Computed values

At the rev-vdW-DF2 level, Mo(C6H6)2 on the (321) surface of molybdenum shows a ΔE_ZPE upon adsorption of -0.22 eV, a net adsorbate charge (Bader partitioning of the electron density) of -1.76 e, a change in work function due to adsorption of one adsorbate per 1.67 nm² of -0.69 eV and an ω_max of the adsorbate (harmonic) of 3140 cm-1.